Computed values

Ba4Cu2RhZn [P-6m2]; r²SCAN+rVV10; width of hyperbolic range: 0.00 eV; mean interband ε2 from 800 to 2500 nm: 29
orthorhombic Ni9S8; r2SCAN; resistivity times mean free path along worst axis: 45.0 ×10⁻¹⁶ Ω m²
CaCrLaO6V [Pc]; r²SCAN+U; mean electron effective mass: 6.50 m_e
Al4Sn2Y3 [C2/m]; r2SCAN; absorption of a small sphere in water (400 to 700 nm): 14 μm²/μm³; absorption of a small sphere in water (700 to 1350 nm): 4.1 μm²/μm³